Computed values

Calculations on NaInCl3 [R3] with r2SCAN+rVV10 yield a largest longitudinal-mode acousto-optic figure of merit of 21.70 10⁻¹⁵ s³/kg, a maximum n⁷p²/(ρv) for Brillouin scattering of 378.2 10⁻⁹ m² s/kg, an orientation-averaged dn/dp of 25.35 10⁻³ per GPa and a stress-optical constant C_max of 33.15 per TPa.
With r2SCAN+rVV10, we obtain for Na2ZnSiO4 [Pc] a largest longitudinal-mode acousto-optic figure of merit of 0.28 10⁻¹⁵ s³/kg, a maximum n⁷p²/(ρv) for Brillouin scattering of 16.4 10⁻⁹ m² s/kg, an orientation-averaged dn/dp of 1.20 10⁻³ per GPa and a stress-optical constant C_max of 5.50 per TPa.